Calculated properties

In experiments on NbGe2 (CrSi2 type, P6222), the band gap is 0 eV (metallic, no gap). With r2SCAN, we obtain for NbGe2 (space group Cccm) a calculated electronic band gap of 0.00 eV.
With r2SCAN+rVV10, we obtain for Mg₈N₁₂P₃Sb (space group Cm, no. 8) a total magnetic moment per atom of 0.00 μ_B/atom.
With r2SCAN, we obtain for K7AgV8Te8O48 (space group P-3) a ρ_calc of 4.07 g/cm³, an E_compound − E_competing phases of 55 meV per atom and an atomisation energy per atom of 4.54 eV/atom.
As measured, HgSe (cubic, F-43m) has a formation enthalpy of -59 kJ/mol. With r2SCAN+rVV10, we obtain for HgSe (mercury selenide) (space group Pmma, no. 51) a formation energy per atom of -0.11 eV/atom.
With r2SCAN, we obtain for Ag₃Au₂Cu (space group C2/m, no. 12) an atomic volume of 16.4 Å3/atom.
Calculations on CuO₄₀Sc₁₅Se₈ (space group P1, no. 1) with HSE06 yield a calculated electronic band gap of 2.71 eV.
With HSE06, we obtain for AcBO₃ (space group Pnma, no. 62) a calculated electronic band gap of 6.65 eV.
With r2SCAN with independent particles and HSE06's gap, we obtain for CuGa₂O₆P (space group C2/c, no. 15) (gap: HSE06, wavelength: 589, thickness: 500) a polarization-dependent absorption edge shift of 0.88 eV, an abs. coeff. (589 nm) of 0.00 per μm, a maximum theoretical power conversion efficiency (PCE) of a solar absorber layer 500 nm thick of 0.0 %, a high-frequency dielectric constant ε∞ in the independent-particle approximation of 2.33 and a reciprocal dispersive power of 33.4.
Calculations on BaIr₂O₆ (space group P6₃/mcm, no. 193) with r2SCAN yield a calculated electronic band gap of 0.07 eV.
Calculations on CuGe8Se8 (space group R3m) with r2SCAN+rVV10 yield a ρ_calc of 5.36 g/cm³, an E_compound − E_competing phases of 105 meV per atom, an atomisation energy per atom of 3.56 eV/atom and a DOS at the Fermi level of 0.32 per eV per atom.
Calculations on the (10-10) facet of wurtzite beryllium telluride (atoms: as cut) with r2SCAN+rVV10 yield an ionization potential (semilocal DFT) of 4.96 eV and a semi-local DFT electron affinity (EA) of 2.45 eV.
Calculations on the (010) facet of Rb₂Se₂Zn (space group Ibam, no. 72) with r2SCAN+rVV10 yield an E_vac − E_VBM of 3.66 eV.
With r2SCAN, we obtain for BiPb₂Te₄Tl (space group P4/mmm, no. 123) a total magnetic moment per atom of 0.00 μ_B/atom.
With r2SCAN, we obtain for C₂TaZr (space group P6₃/mmc, no. 194) a bulk elastic modulus of 281 GPa.
With HSE06, we obtain for Gd₇LuO₂₄Si₆ (space group R3, no. 146) (remark: the magnetic order is undecided) a total magnetic moment per atom of 0.18 μ_B/atom.
With r2SCAN, we obtain for Ca₃Li₃Mg₁₇Nd₃Zn₃ (space group R3m, no. 160) (without spin polarization) a formation energy per atom of -0.12 eV/atom.
With HSE06, we obtain for Ba₆MgNi₂O₁₈W₃ (space group I4/mmm, no. 139) a calculated electronic band gap of 4.41 eV.
With r2SCAN, we obtain for Ta3Ir12Ge2 (space group Cm) an atomic volume of 15.1 Å3/atom.
Calculations on Sr2FeTiO6 (space group P4/mmm) with r2SCAN+U (remark: the crystal is unstable) yield an energy cost of O₂ loss of 0.50 eV per molecule.
With r2SCAN, we obtain for Ag₃SeTaTe₃ (space group Pmn2₁, no. 31) a formation energy per atom of -0.22 eV/atom.
Calculations on BAs3N (space group P1) with HSE06 yield a calculated electronic band gap of 2.05 eV.
Calculations on Li3CuGa4Si8O24 (space group C2) with HSE06 yield a total magnetic moment per atom of 0.00 μ_B/atom.
With r2SCAN+rVV10, we obtain for Na₂Se₄SiZn (space group I-42m, no. 121) a shear elastic modulus of 17 GPa and an elastic modulus (E) of 44 GPa.
Calculations on BiNaSe₂ (space group C2/c, no. 15) with r2SCAN+rVV10 yield a calculated direct band gap of 0.94 eV.
Calculations on Li₇O₁₈Ru₆ (space group C2/m, no. 12) with r2SCAN yield a formation energy per atom of -1.51 eV/atom.
Calculations on the (0001) surface of Sc5Te4Se4 (space group R3m) with r2SCAN+rVV10 yield a specific surface energy of 0.55 J/m2.
Calculations on HgPbS₂ (space group R-3m, no. 166) with G0W0 with spin-orbit coupling yield a calculated electronic band gap of 0.63 eV.
Calculations on NiCu3Ga (space group Cm) with r2SCAN yield a bulk elastic modulus of 166 GPa.
With r2SCAN, we obtain for the (021) surface of Y3Ni13Ru2 (space group Cmmm) a specific surface energy of 2.18 J/m2.
With r2SCAN+rVV10, we obtain for Ga₂SrTe₄ (space group Cccm, no. 66) a bulk elastic modulus of 28 GPa.
Calculations on Cu₂RaS₄Th (space group C2/m, no. 12) with HSE06 yield a calculated direct band gap of 2.09 eV and a bandgap calculated with spin–orbit coupling (SOC) of 1.85 eV.
Calculations on the (112) facet of Ac₂IrN₃ (space group Immm, no. 71) with r2SCAN+rVV10 yield a work function φ of 3.34 eV.